{"formula": "subsurface interstitial P under the Ni-terminated δ-Ni2Si(100) surface", "case": "axes b < a < c, 1.9 P atoms/nm², most stable site up to 2.15 Å deep", "xc": "r²SCAN+rVV10 on rescaled rev-vdW-DF2 geometries", "remark": "the same calculation in rev-vdW-DF2 missed its lab check on pure metals; a host atom moved far off its site", "energy referenced to phosphorus adsorbed on the surface [eV]": 1.14}